First-principles data

At the HSE06+D3(BJ) level, RuNO2F6 [Cmmm] shows a shear modulus (Hill average) of 8.58 GPa, a Young's modulus (Hill average) of 21.67 GPa, a largest spin moment on one atom of 1.885 μB and a Poisson's ratio (Hill average) of 0.263.
At the LDA+U level, Y2VAsO8 [I-4m2] shows a shear modulus (Hill average) of 56.77 GPa, a Young's modulus (Hill average) of 151.3 GPa, an elastic constant C11 of 271.7 GPa, an elastic constant C12 of 52.58 GPa, an elastic constant C13 of 97.11 GPa and an elastic constant C33 of 342.2 GPa.
According to PET-OMat-S (machine-learned potential), Cu2Au7 [P-31m] has a shear modulus (Hill average) of 16.58 GPa, a Young's modulus (Hill average) of 47.75 GPa, an elastic constant C11 of 152.7 GPa, an elastic constant C12 of 120.8 GPa, an elastic constant C13 of 120.7 GPa and an elastic constant C33 of 176.1 GPa.
According to GGA-PBEsol, InAl3B2P6 [P3m1] has a shear modulus (Hill average) of 45.56 GPa, a Young's modulus (Hill average) of 117.3 GPa, an elastic constant C11 of 141.3 GPa, an elastic constant C12 of 60.23 GPa, an elastic constant C13 of 49.75 GPa and an elastic constant C33 of 245.3 GPa.
According to HSE, Ba2Co2OSe2F2 [I4/mmm] has a shear modulus (Hill average) of 34.44 GPa, a Young's modulus (Hill average) of 88.28 GPa, an elastic constant C11 of 123.5 GPa, an elastic constant C12 of 69.40 GPa, an elastic constant C13 of 43.33 GPa and an elastic constant C33 of 77.18 GPa.
At the PET-MAD-S 1.6 (machine-learned potential) level, the lithium strontium calcium antimonide Li2SrCaSb2 [P-3m1] shows a shear modulus (Hill average) of 28.43 GPa, a Young's modulus (Hill average) of 67.49 GPa, an elastic constant C11 of 85.49 GPa, an elastic constant C12 of 17.93 GPa, an elastic constant C13 of 19.39 GPa and an elastic constant C33 of 48.93 GPa.
According to PET-OMat-S (machine-learned potential), MgCu2InGaS5 [Cm] has a shear modulus (Hill average) of 26.26 GPa, a Young's modulus (Hill average) of 69.46 GPa, a highest zone-centre vibration of the computed cell of 376.3 cm⁻¹, an energy of mixing from MgCu2In2S5 and MgCu2Ga2S5 in the Cm structure of 3.544 meV/atom, a Poisson's ratio (Hill average) of 0.323 and a longitudinal speed of sound in a polycrystal of 5.042 km/s.
According to MACE-MPA-0 (machine-learned potential), the Au-Zn-Al compound AuZn2Al6 [P-62m] has a shear modulus (Hill average) of 15.12 GPa, a Young's modulus (Hill average) of 42.44 GPa, an elastic constant C11 of 106.6 GPa, an elastic constant C12 of 60.30 GPa, an elastic constant C13 of 68.44 GPa and an elastic constant C33 of 71.23 GPa.